DFT results

A Zn atom (bonded to 4 O and 1 H; to 5 O without the defect; 2.21 Å from the defect) at an O vacancy holding one H (charge +1; as H on metal; the missing O was bonded to 2 In and 2 Zn; nearest metals In at 2.0 Å, Zn at 2.2 Å, Zn at 2.2 Å, In at 2.6 Å and Zn at 3.2 Å) in amorphous InGaZnO4 was studied in LAK on r2SCAN geometries (remark: such values missed their lab check; a learned potential made the glass), where its quadrupole coupling C_Q of ⁶⁷Zn equals 22.9 MHz.
Within harmonic transition-state theory on optB88-vdW//rev-vdW-DF2, the surface reaction TaCl5* + AlH2* ⟶ TaCl4* + AlH2Cl* on the Al-terminated Al3Ta(110) slab (remark: the same calculation in rev-vdW-DF2 missed its lab check on barriers) is found to have a log10 of the forward rate constant in s⁻¹ (200 °C, per site at unit coverages) of 11.6, a log10 of the forward rate constant in s⁻¹ (300 °C, per site at unit coverages) of 11.7 and a log10 of the forward rate constant in s⁻¹ (400 °C, per site at unit coverages) of 11.8.
The etch step HBr(g) → Br (on 1 Si) + H (on 1 N) (HBr splitting its H-Br bond, starting over Si and N) on clean β-Si3N4(10-10) surface (A_cell = 1.32 nm²) was studied in r2SCAN+rVV10, where its theoretical gap of the thin slab with its surface states (before the step) equals 1.86 eV and its theoretical gap of the thin slab with its surface states (at the transition state) equals 1.88 eV.
Within rev-vdW-DF2, HexSH adsorbed on bare RuO2(110) (0.85 intact molecules per nm²) (remark: at best metastable, as a reacted form is lower in r2SCAN+rVV10) is found to have a shortest bond from adsorbate S to surface Ru of 2.42 Å.
Within r2SCAN meta-GGA, La,F-codoped polar orthorhombic Hf0.5Zr0.5O2 (Pca2₁) with La on 6.25% of cation sites and F on 3.12% of anion sites (relaxed lattice parameters and positions (zero stress), one Hf15Zr15La2O62F2 SQS, no configurational averaging) (remark: not checked against measurements) is found to have a lattice constant a of 5.308 Å, a lattice constant b of 5.094 Å and a lattice constant c of 5.126 Å.
Within RPBE, Sc_ad on Al/Sc-terminated L1_2-Al3Sc(111) (bulk-terminated surface) (remark: not checked against measurements) is found to have an effective formation energy (against the bulk, stoichiometric crystal at 300 °C) of 1.50 eV.
An N atom (bonded to 2 C and Ta; N-C 1.45 Å, N-Ta 2.06 Å; one of 4 alike) of intact adsorbed Ta(NMe2)5 on (OH + H)/Si(100)-(2×1) (one pair per dimer, all OH on one side of the row) (surface coverage 0.85 nm⁻²) was studied in HSE06 ΔSCF on r2SCAN+rVV10 geometries (remark: its lab check passed, but had no case like this), where its core-level N 1s binding energy (from the vacuum level of the adsorbate-free surface, calibrated to one measured line) equals 402.00 eV.
BuOH adsorbed on amorphous SiO2 with 4.1 F per nm² (0.69 intact molecules per nm²) was studied in rev-vdW-DF2//r2SCAN+rVV10 (remark: not checked against measurements; one small patch, and a learned potential made the glass; the surface is metastable, as it has a lower form), where its adsorption energy (negative if bound) equals -0.58 eV.